We ran HSE on the B-Ga pair (BGa–GaAs) in zinc-blende gallium arsenide (in its lowest form at each charge) (remark: the spin is unsure; it may have changed its form) and found that its (0/-1) transition level above the valence band maximum under -2% biaxial (001) in-plane strain, for the lowest-energy orientation is 0.525 eV.

When As on Si's site next to Pt on Si's site in diamond cubic Si in Fd-3m (in its lowest form at each charge) is calculated with HSE (remark: the spin is unsure; a charge isn't stable at this strain), the (0/-1) transition level above the valence band maximum under -2% biaxial (001) in-plane strain, for the lowest-energy orientation is 0.892 eV.